{"formula": "Rb₂TeO₂F₄", "sg": "No. 87", "case": "substitutional Ba on the Rb site, 1/8 substitution", "xc": "DFT-HSE06", "remark": "doubtful: it includes the strain energy of another functional's geometry", "substitution energy [eV]": -0.92}
{"formula": "Hf₂TiPt₂Ni₂As₄", "sg": "No. 6", "case": "substitutional Co on the Ni site (9-fold site), 1/6 substitution", "xc": "r²SCAN+rVV10", "remark": "doubtful: it includes the strain energy of another functional's geometry", "substitution energy [eV]": 0.30}
{"formula": "Ba₂V₃O₉", "sg": "No. 4", "case": "substitutional Mo on the vanadium site (site 2 of 3), 1/6 substitution", "xc": "r²SCAN+D3(BJ)-ATM", "substitution energy [eV]": 1.82}
{"formula": "Ca₂CdBi₂", "sg": "No. 36", "case": "substitutional Zn on the Cd site, 1/6 substitution", "xc": "DFT-HSE06", "remark": "doubtful: it includes the strain energy of another functional's geometry", "substitution energy [eV]": 0.06}
{"formula": "Sc₂V₂GeSi", "sg": "No. 99", "case": "substitutional As on the Ge site, 1/4 substitution", "xc": "DFT-HSE06", "substitution energy [eV]": -1.12}
{"formula": "CoAuSn₆", "sg": "No. 148", "case": "substitutional Fe on the Co site, 1/4 substitution", "xc": "r²SCAN+rVV10", "substitution energy [eV]": 0.72}
{"formula": "InAlSb2", "sg": "R3m", "case": "Ge substituting for In, under -1% of biaxial strain in the (0001) plane ({111} on the underlying cubic axes), 1 in 7", "xc": "DFT-PBEsol", "remark": "doubtful", "substitution energy [eV]": 0.60}
{"formula": "CuBS2", "sg": "I-42d", "case": "Li substituting for B, 1 in 10", "xc": "DFT-r2SCAN", "substitution energy [eV]": -0.46}
{"formula": "AgAlSe₂", "sg": "No. 115", "case": "substitutional Pb on the Ag site, 1/8 substitution", "xc": "DFT-PBEsol", "substitution energy [eV]": 1.41}
{"formula": "Na3CrH6", "sg": "R-3", "case": "Cd substituting for Cr, 1 in 7", "xc": "optB88-vdW", "remark": "doubtful: it includes the strain energy of another functional's geometry", "substitution energy [eV]": 2.99}
{"formula": "Li₂GeZrSe₄", "sg": "No. 10", "case": "substitutional Cl on the Se site (next to 1 Ge, 3 Li and 2 Zr), 1/16 substitution", "xc": "vdW-DF3-opt2", "remark": "doubtful: it includes the strain energy of another functional's geometry", "substitution energy [eV]": -0.62}
{"formula": "wolframite-type MgWO₄", "sg": "No. 13", "case": "substitutional Sc on the W site, 1/4 substitution", "xc": "DFT-PBEsol", "substitution energy [eV]": 4.12}